Computed values

ZrNbO4F (Cc) was studied in DFT (r2SCAN), where its E$_{form}$ equals -3.34 eV atom⁻¹. Within DFT (r2SCAN), Ce1 Ge1 Si1 (I4$_1$md) (remark: the magnetic order is undecided) is found to have a magnetic moment of 0.00 μ_B/atom. Within DFT (r2SCAN), a (001)-oriented surface of Co2 Pt3 (I4/mmm) is found to have a workfunction of 5.17 eV. Within hybrid DFT (HSE06), γ-TCP is found to have a computed energy gap of 7.48 eV. Cd3 Mg1 S4 (P-43m) was studied in DFT (r2SCAN), where its theoretical density equals 4.13 g/cm3, its signed distance to the hull of all other phases (positive above) equals 10 meV/atom and its cohesive energy per atom equals 3.10 eV atom⁻¹. Within DFT (r2SCAN), Mg2 S1 Se1 (P-4m2) is found to have a magnetic moment of 0.00 μ_B/atom. Within DFT (r2SCAN), a (112)-oriented surface of Cd2 Se1 Te1 (P-4m2) is found to have an E$_{vac}$ − E$_{VBM}$ of 5.70 eV. Within DFT (r2SCAN), a (24-1)-oriented surface of C3 Hf4 (C2/c) is found to have a workfunction of 3.49 eV. Within r²SCANh, As1 Lu12 O28 Sb3 (C2/m) is found to have a V/N of 12.3 Å^3/atom. A (101)-oriented surface of Be1 Mg1 P4 Sn2 (I-4) was studied in DFT (r2SCAN), where its E$_{surf}$ equals 0.79 J/m^2. Within DFT (r2SCAN), a (10-14)-oriented surface of Sr$_3$(BO$_3$)$_2$ (strontium orthoborate) (R-3c) is found to have an E$_{surf}$ of 0.75 J/m^2. Within DFT (r2SCAN), Al1 Cu8 (I4/mmm) is found to have a bulk elastic modulus of 158 GPa. Within r²SCAN, against HSE06's band edges, Ga-site Li in As1 Ga1 S1 Zn1 (R3m) is found to have a distance of the deepest charge transition level from the closer band edge of 0.60 eV. Within DFT (r2SCAN), the (201) surface of olivine-type Mn2SiS4 (Pnma) is found to have an E$_{surf}$ of 0.46 J/m^2. Ba6 O14 Ru3 (P3) was studied in DFT (r2SCAN), where its bulk elastic modulus equals 42 GPa. Within r²SCAN+rVV10, Mn2 S6 Zr1 (P-3m1) is found to have an elongation of the crystal's equilibrium form of 1, a flatness of the equilibrium crystal habit of 3.98, a surface area fraction of the dominant form on the equilibrium crystal shape of 51 %, an average surface energy of the equilibrium crystal shape of 0.36 J/m^2, a formation energy ΔE$_f$ for a 5 nm crystallite of -1.016 eV atom⁻¹ and an equilibrium crystal shape (ECS) sphericity Ψ of 0.69. Within DFT (r2SCAN), a (21-31)-oriented surface of Rh3 Sm2 Zn1 (R-3m) is found to have a workfunction of 3.35 eV. Within G0W0 with spin-orbit coupling, Ag1 Al1 Se1 Te1 (I2$_1$2$_1$2$_1$) is found to have a computed energy gap of 2.22 eV. Within DFT (r2SCAN), In4 K3 Pt4 (I-43m) (face: (1 0 0)) is found to have an E$_{surf}$ of the energetically most favourable (100) termination of 0.25 J/m^2 and a work function Φ of the (100) surface (lowest-energy termination) of 2.00 eV. The (110) surface of Co2SiO4 (Fd-3m) was studied in DFT (r2SCAN), where its E$_{surf}$ equals 1.33 J/m^2. Within DFT (r2SCAN), As1 Sb1 Se3 (Pnma) is found to have a r2SCAN-calculated ε$_{inf}$ of 17.58. Pb4Hf3TeO13 (R3m) was studied in hybrid DFT (HSE06), where its E$_{form}$ equals -2.19 eV atom⁻¹. LaSc15Ta16O64 (C2) was studied in DFT (r2SCAN), where its E$_{form}$ equals -3.47 eV atom⁻¹. Ca2CdZnS4 (I-42m) was studied in r²SCAN, without spin-orbit coupling, over all directions, where its conduction-band effective mass equals 0.28 m_e. Within DFT (r2SCAN), a neutral N vacancy in LaNiGeN (P4/nmm) is found to have a net magnetic moment of the vacancy supercell relative to the pristine supercell of 0.33 μ_B. Within DFT (r2SCAN), a (001)-oriented surface of La3 Ni1 (Pnma) is found to have a ΔE$_{ads}$(COOH) at the r²SCAN level of -2.84 eV, a ΔE$_{ads}$(HCOO) at the r²SCAN level of -4.70 eV and a COOH adsorption energy minus HCOO adsorption energy with the r2SCAN meta-GGA functional of 1.865 eV. Within DFT (r2SCAN), a (111)-oriented surface of Fe1 Mn7 (Fm-3m) is found to have a meta-GGA (r2SCAN) adsorption energy for *H of -0.85 eV, a meta-GGA (r2SCAN) adsorption energy for *N of -1.12 eV and a difference in adsorption energies (H minus N) at the r²SCAN level of 0.27 eV. Within DFT (r2SCAN), Ba2 Cd1 P2 (Cmc2$_1$) is found to have a magnetic moment of 0.00 μ_B/atom. Within the study of a defect (r²SCAN+rVV10, against HSE06's band edges), Se-site As in Ag2 Ge1 Mg1 Se4 (I-4) is found to have an energy of formation of the defect with the Fermi energy at the gap centre, in the growth limit that favours it of 1.33 eV. kesterite Ag2ZnGeS4 (I-4) was studied in r²SCAN+rVV10, where its shear modulus of elasticity equals 16 GPa and its tensile modulus equals 45 GPa. Within hybrid DFT (HSE06), Bi1 Rb1 Te2 (R-3m) is found to have a computed energy gap of 1.55 eV. Within DFT (r2SCAN), a (010)-oriented surface of ScBO$_3$ (scandium orthoborate) (C2/c) is found to have an E$_{vac}$ − E$_{VBM}$ of 7.07 eV.